isolated slab with 6 metal-atom layers built from bulk P21/c ZrO2 in the (111) orientation, Zr-site Al doping in the outermost metal layer, 2 Al and 1 vacant O site per 49 Å² of film, uncapped by r²SCAN on r²SCAN+rVV10 geometries (remark: not checked against measurements) → dopant solution energy with corundum Al2O3 and monoclinic ZrO2 as reservoirs 0.643 eV per Al, ΔE_vac(doped) − ΔE_vac(undoped) with ΔE_vac taken as dopant-side face minus far face 0.28 eV